Calculated properties

We ran PBEsol on r2SCAN geometries on vacancy-mediated vanadium diffusion in tantalum hemicarbide in P3̄m1 (on the Ta sublattice, in a pair with one Ta vacancy) (remark: the same calculation in r2SCAN missed its lab check) and found that its activation energy of diffusion at a fixed vacancy concentration is 3.16 eV.